Simulation summary

LC-ωPBE-D3(BJ)/SMD//B3LYP-D4 predicts that the aqueous cleavage of the Si-Si bond of Si(OH)3-SiH(SiH3)2 (a cluster model of silicon) by F⁻ (3 further explicit waters, etchant at 1 mol/L, associative path) (remark: this method missed its lab check) has a ΔG(separated reactants → reactant complex) at 25 °C of 17.9 kJ mol⁻¹, a ΔG of TS1 for Si-F bond formation at 25 °C with respect to the separate reactants of 47.8 kJ mol⁻¹, a ΔG of the first intermediate (adduct) vs. separated reactants at 25 °C of 36.9 kJ mol⁻¹, a relative Gibbs energy of TS2 (Si-Si cleavage, 25 °C, separated reactants = 0) of 51.3 kJ mol⁻¹, a Gibbs free energy of the second intermediate (bond cleaved, new group on the central atom) relative to the separated reactants at 25 °C of 25.6 kJ mol⁻¹ and a Gibbs free energy of TS3 (H transfer) relative to the separated reactants at 25 °C of 36.3 kJ mol⁻¹.

r2SCAN on r2SCAN+rVV10 geometries predicts that a Si atom (in Cl3Si; bonded to 3 Cl, and to Ge of the surface) of the adsorbed product of the step Ge-H* + SiCl4 → Ge-SiCl3* + HCl on H-terminated Ge(100)-(2×1) (one H per dimer atom) (0.78 nm⁻² coverage) (remark: the product may have lower forms) has a Si Bader charge (ground state) of 2.15 e, a net Bader charge of the core-ionized silicon atom, core-hole charge included of 1.52 e and an increase in the adsorbate's Bader electron population with the core hole (an overestimate of the charge transfer) of 0.65.

DD-r2SCAN gives hydrogen in an interstitial position paired with nitrogen at the oxygen position (H(i)–N(O)) in quartz-type GeO2 (most stable geometry for each charge state) (remark: not checked against measurements) a P_min (q = 0), lowest principal value of the elastic dipole tensor Pij (P > 0 for expansion) of -0.4 eV, a median of the three elastic dipole tensor eigenvalues for the defect with charge 0 (positive when the crystal tends to expand) of 0.6 eV and a largest eigenvalue of the defect force-dipole tensor at charge 0 (positive when the defect expands the lattice) of 3.0 eV.

LAK + defect scattering theory gives a vacant aluminum site paired with carbon in an interstitial position (Va(Al)–C(i)) in AlHf [Cmcm] (in a hole beside the vacant site) (remark: not checked against measurements) a direction-averaged residual resistivity per atomic percent in the dilute limit of 30.8 μΩ cm per at.%.